{"formula": "As3Te4", "sg": "R-3m", "xc": "DFT-LDA", "volumetric mass density [g/cm^3]": 6.78, "decomposition energy (negative if stable) [meV atom⁻¹]": 41, "total DOS at the Fermi energy [per eV per atom]": 0.48}
{"formula": "ScSbS3", "sg": "P21/m, #11", "xc": "r²SCAN+rVV10", "volumetric mass density [g/cm^3]": 3.76, "decomposition energy (negative if stable) [meV atom⁻¹]": 48, "cohesive energy of the solid [eV atom⁻¹]": 4.47}
{"formula": "ZnGe3Nb2O9", "sg": "Cm, #8", "xc": "DFT (r2SCAN)", "volumetric mass density [g/cm^3]": 5.06, "decomposition energy (negative if stable) [meV atom⁻¹]": 143, "cohesive energy of the solid [eV atom⁻¹]": 5.40}
{"formula": "HfZr4C4", "sg": "C2/m, #12", "xc": "DFT (r2SCAN)", "volumetric mass density [g/cm^3]": 7.55, "decomposition energy (negative if stable) [meV atom⁻¹]": 6, "cohesive energy of the solid [eV atom⁻¹]": 7.59, "total DOS at the Fermi energy [per eV per atom]": 0.25}
{"formula": "Au2WO4", "sg": "P-1, #2", "xc": "DFT (r2SCAN)", "volumetric mass density [g/cm^3]": 10.19, "decomposition energy (negative if stable) [meV atom⁻¹]": 148, "cohesive energy of the solid [eV atom⁻¹]": 4.95}
{"formula": "Mn7Ge", "sg": "I4mm, #107", "xc": "DFT (r2SCAN)", "volumetric mass density [g/cm^3]": 6.75, "decomposition energy (negative if stable) [meV atom⁻¹]": 63, "cohesive energy of the solid [eV atom⁻¹]": 3.33, "total DOS at the Fermi energy [per eV per atom]": 0.76}
{"formula": "CdZnTe2", "sg": "I-42d, #122", "xc": "r²SCAN+rVV10", "volumetric mass density [g/cm^3]": 5.77, "decomposition energy (negative if stable) [meV atom⁻¹]": 4, "cohesive energy of the solid [eV atom⁻¹]": 2.53}
{"formula": "CuTa2Te4", "sg": "P21/m", "xc": "DFT (PBEsol)", "volumetric mass density [g/cm^3]": 9.48, "decomposition energy (negative if stable) [meV atom⁻¹]": 31, "total DOS at the Fermi energy [per eV per atom]": 0.35}
{"formula": "Co23Rh24IrAs24", "sg": "Pm, #6", "xc": "DFT (r2SCAN)", "volumetric mass density [g/cm^3]": 10.29, "decomposition energy (negative if stable) [meV atom⁻¹]": 125, "cohesive energy of the solid [eV atom⁻¹]": 4.62, "total DOS at the Fermi energy [per eV per atom]": 0.52}
{"formula": "Al5C3N", "sg": "P63mc", "xc": "DFT (r2SCAN)", "volumetric mass density [g/cm^3]": 3.03, "decomposition energy (negative if stable) [meV atom⁻¹]": 55, "cohesive energy of the solid [eV atom⁻¹]": 5.55, "lab value": "density 3.039 g/cm³ (X-ray density, X-ray diffraction)"}
{"formula": "famatinite-type In3GaAs4", "sg": "I-42m, #121", "xc": "r²SCAN+rVV10", "volumetric mass density [g/cm^3]": 5.57, "decomposition energy (negative if stable) [meV atom⁻¹]": 8, "cohesive energy of the solid [eV atom⁻¹]": 3.27}
{"formula": "CuInAl4S8", "sg": "F-43m, #216", "xc": "DFT (r2SCAN)", "volumetric mass density [g/cm^3]": 3.49, "decomposition energy (negative if stable) [meV atom⁻¹]": -2, "cohesive energy of the solid [eV atom⁻¹]": 4.26}